PET-OMAD-S (machine-learned potential) predicts that AuIn (space group Cm, no. 8) has a formation energy per atom of -0.10 eV atom⁻¹. In the lab, AuIn (phase not stated) shows a formation enthalpy of -0.234 eV/atom (298.15 K).
EAM (force field) predicts that Ti2TaNi2Al11 (space group P4mm) (+3% biaxial strain in the (100) plane, other dimensions held) has an E(ε) − E(0) of 12.19 meV atom⁻¹ and an average in-plane stress (σxx + σyy)/2 (tensile > 0) of 3.807 GPa.
DFT (PBE) predicts that MnFe2Si (space group Fm-3m, no. 225) has an average DOS within approximately ±0.2 eV of the Fermi level of 0.995 states/eV per atom, a ⟨vF⟩ of 1.296 10⁵ m/s, a spin polarization near the Fermi level of 98.43 % and a maximum local spin moment of 2.355 μB.
DFT (PBEsol) predicts that W3MoO8 (space group P-6m2, no. 187) (remark: doubtful: it includes the strain energy of another functional's geometry) has a formation energy per atom of -2.03 eV atom⁻¹.
DFT (PBE) gives TmTiFe10Ni (space group Imm2) a lattice constant a of 4.673 Å, a lattice constant b of 8.480 Å and a unit cell dimension c of 8.426 Å.
MACE-MPA-0 (machine-learned potential) predicts that Sr2TiNbO6 (space group P4/mmm, no. 123) (+3% biaxial strain in the (001) plane, other dimensions held) (remark: without LO-TO splitting) has a highest-frequency Γ mode without LO–TO splitting of 551 1/cm.
MACE-MPA-0+D3(BJ) (machine-learned potential) predicts that perovskite LaLuO3 has a mean atomic volume of 14.3 A^3/atom.
PET-OMat-S (machine-learned potential) gives FeNiB2 (space group I-4m2) (+2.4% biaxial strain in the (100) plane) a mean atomic volume of 8.2 A^3/atom.
DFT (PBEsol) predicts that CaLa2CrO6 (space group R-3, no. 148) has a magnetic moment of 0.20 μ_B/atom.
DFT-LDA predicts that MnNBr (space group P-6m2) (on the lattice of ReNBr) has an average DOS within approximately ±0.2 eV of the Fermi level of 0.653 states/eV per atom, a spin polarization near the Fermi level of 56.34 % and a maximum local spin moment of 2.707 μB.
DFT (PBE) gives PtCu5 (space group Pmmm, no. 47) a formation energy per atom of -0.06 eV atom⁻¹.
DFT-LDA predicts that Al2PAs (space group Pmn21, no. 31) has a polycrystalline transverse sound velocity of 3.828 km/s and a θD from elastic constants of 458.4 K.
GFN1-xTB (tight binding) gives InGa3As4 (space group P-43m) a Vickers hardness predicted by an empirical model of 3.583 GPa, a vL (polycrystal) of 4.173 km/s, a polycrystalline transverse sound velocity of 2.112 km/s and a θD from elastic constants of 243.2 K.
MACE-MPA-0 (machine-learned potential) gives MgHg4S5 (space group I-4m2, no. 119) a lowest optical phonon frequency at Γ (imaginary shown as negative) of 22.15 1/cm.
DFT (PBE) gives HfTiC2 (space group R-3m) a computed band gap of 0.00 eV.
MACE-MPA-0+D3(BJ) (machine-learned potential) gives GaVC2 (space group P3m1, no. 156) (-2.25% uniaxial strain along [0001]) an E(ε) − E(0) of 3.370 meV atom⁻¹ and a uniaxial stress σ (positive in tension) of -4.062 GPa.
PET-OMat-S (machine-learned potential) gives Ni6MoSi6 (space group P6/mmm, no. 191) a mean atomic volume of 11.9 A^3/atom.
PBE+rVV10L gives Ti2NbVO8 (space group Immm) (-1.6% biaxial strain in the (010) plane) a magnetic moment of 0.17 μ_B/atom.
DFT (r2SCAN) gives WMoN2 (space group Pmc21) (+3% biaxial strain in the (100) plane) an average DOS within approximately ±0.2 eV of the Fermi level of 0.412 states/eV per atom, an E(ε) − E(0) of 42.82 meV atom⁻¹ and an average in-plane stress (σxx + σyy)/2 (tensile > 0) of 21.44 GPa.
DFT (PBE) gives zinc-blende AlAs an energy difference ΔE with respect to the wurtzite phase of -5.98 meV atom⁻¹.
DFT (PBE) predicts that LaZnSbO (space group P4/nmm) has a formation energy per atom of -1.77 eV atom⁻¹.
DFT (PBEsol) gives ScBiAl2O6 (space group I-42m, no. 121) a CBM effective mass of 0.31 m0.
DFT-LDA gives L12 ScAl3 (space group Pm-3m) (at 8 GPa) an average DOS within approximately ±0.2 eV of the Fermi level of 0.303 states/eV per atom and a ⟨vF⟩ of 7.560 10⁵ m/s.
DFT (r2SCAN) predicts that GaSb4As5 (space group Cm) has a computed Eg^dir of 1.036 eV.